Simulation summary

When Ti<sub>2</sub>MoPt (Fm-3m) is calculated with PBEsol, the bulk modulus is 213 GPa.

When Mg<sub>2</sub>Pt<sub>3</sub>As (R-3m) is calculated with r²SCAN, the enthalpy of formation is -0.65 eV per atom.

When lead metatantalate (P4/mmm) is calculated with SOGGA (remark: doubtful), the hole effective mass (harmonic mean over directions) is 1.030 mₑ.

We ran r²SCAN on HgAlPSe (R3m) and found that its hole effective mass (harmonic mean over directions) is 0.229 mₑ.